Calculations on monoclinic Ti2TaO6 [No. 12] with r2SCAN+U yield a net magnetic moment μ of 0.0 μB/atom.
With r2SCAN+U, we obtain for monoclinic Cr3F7 [No. 13] a net magnetic moment μ of 0.0 μB/atom.
With r2SCAN, we obtain for monoclinic KCuPdS3 [No. 12] a net magnetic moment μ of 0.0 μB/atom.
With r2SCAN+U, we obtain for tetragonal Li4GeV2SiO10 [No. 115] a net magnetic moment μ of 0.0 μB/atom.
With r2SCAN, we obtain for Na5AlSi2O8 [C2] a net magnetic moment μ of 0.0 μB/atom.
Calculations on tetragonal BaAgTeF [No. 129] with r2SCANh yield a net magnetic moment μ of 0.0 μB/atom.
Calculations on tetragonal Mn3Ru [No. 123] with r2SCAN yield a net magnetic moment μ of 1.0 μB/atom.
With r2SCAN, we obtain for rhombohedral Li2S2O6 [No. 148] a net magnetic moment μ of 0.0 μB/atom.
Calculations on Cs3TlAt2I2 [Fm-3m] with HSEsol yield a net magnetic moment μ of 0.0 μB/atom.
Calculations on ZrVMo [Imma] with PBE yield a net magnetic moment μ of 0.0 μB/atom.
Calculations on LaPt2Si2 [P4/nmm] with PBE yield a net magnetic moment μ of 0.0 μB/atom.
With r2SCAN, we obtain for monoclinic KCuNiO3 [No. 15] a net magnetic moment μ of 0.0 μB/atom.